Simulation summary

[HSE06] ordered PbS0.625Se0.375 in P2/m, phosphorus atom occupying a selenium lattice site (site 1 of 2), 1 of 6 replaced (remark: doubtful): net spin magnetization integrated over the cell = 0.000 Bohr magnetons, largest atomic spin magnetic moment = 0.000 Bohr magnetons
[r2SCAN+D3(BJ)-ATM] BaSi4O9 in P-6c2, Rh substituting for Si (4-fold site), 1 in 8: net spin magnetization integrated over the cell = 1 Bohr magnetons, largest atomic spin magnetic moment = 0.470 Bohr magnetons
[PBEsol] Cr2Ti2NbN5 in I4mm, neutral titanium vacancy (site 1 of 2), periodic cell with 50 atoms (remark: not the ground state; doubtful): net spin magnetization integrated over the cell = 20.12 Bohr magnetons
[r2SCAN+D3(BJ)-ATM] NaBH3 in P-1, neutral boron vacancy, periodic cell with 60 atoms: net spin magnetization integrated over the cell = 1 Bohr magnetons, largest atomic spin magnetic moment = 0.028 Bohr magnetons
[optB88-vdW+U] Li5CrCl8 in Cmmm, neutral Li vacancy (site 2 of 2), 28-atom cell: net spin magnetization integrated over the cell = 5 Bohr magnetons, largest atomic spin magnetic moment = 3.042 Bohr magnetons
[PBEsol+D3] BS2 in P2_1/c, carbon atom occupying a boron lattice site (site 2 of 2), 1 of 8 replaced: net spin magnetization integrated over the cell = 1 Bohr magnetons, largest atomic spin magnetic moment = 0.269 Bohr magnetons
[r2SCAN] Sr2MnS2F2 in P-4m2, neutral antisite manganese on the strontium sublattice, periodic cell with 28 atoms: net spin magnetization integrated over the cell = 5 Bohr magnetons, largest atomic spin magnetic moment = 4.600 Bohr magnetons
[LDA] AgAlS2 in P3m1, Ta substituting for Ag, 1 in 9 (remark: doubtful: the moment doesn't fit the electron count, so bands are partly filled on this k-mesh): net spin magnetization integrated over the cell = 1.851 Bohr magnetons, largest atomic spin magnetic moment = 0.781 Bohr magnetons
[r2SCAN+D3(BJ)] half-Heusler NbIrGe in F-43m, neutral antisite iridium on the germanium sublattice, periodic cell with 48 atoms: net spin magnetization integrated over the cell = 0.998 Bohr magnetons, largest atomic spin magnetic moment = 0.379 Bohr magnetons
[LDA] CrOF3 in P4_1, neutral oxygen vacancy, periodic cell with 40 atoms: net spin magnetization integrated over the cell = 10 Bohr magnetons, largest atomic spin magnetic moment = 2.662 Bohr magnetons
[HSE06] Ti5Te4 in I4/m, cobalt atom occupying a titanium lattice site (12-fold site), with 20% cobalt: net spin magnetization integrated over the cell = 2.66 Bohr magnetons, largest atomic spin magnetic moment = 1.975 Bohr magnetons
[HLE16] In4Ga3P6As in Imm2, neutral indium vacancy (site 2 of 4), periodic cell with 28 atoms (remark: doubtful): net spin magnetization integrated over the cell = 2.973 Bohr magnetons
[OFR2] MnIrPt2 in P4/mmm, neutral antisite manganese on the iridium sublattice, periodic cell with 32 atoms (remark: doubtful: the run may have ended in a false, metastable or unconverged electronic or spin state): net spin magnetization integrated over the cell = 4.122 Bohr magnetons
[PBEsol] Ba2ZnO3 in C2/c, iron atom occupying a zinc lattice site, 1 of 4 replaced: net spin magnetization integrated over the cell = 4 Bohr magnetons, largest atomic spin magnetic moment = 3.103 Bohr magnetons
[GAM] Sn3Ge2SiN8 in R3m, neutral nitrogen vacancy (site 3 of 4), periodic cell with 56 atoms (remark: doubtful: the moment doesn't fit the electron count, so bands are partly filled on this k-mesh): net spin magnetization integrated over the cell = 0.750 Bohr magnetons, largest atomic spin magnetic moment = 0.172 Bohr magnetons
[HSE06] GdNi2O4 in I4_1/a, neutral oxygen vacancy, periodic cell with 28 atoms: net spin magnetization integrated over the cell = 34 Bohr magnetons, largest atomic spin magnetic moment = 6.946 Bohr magnetons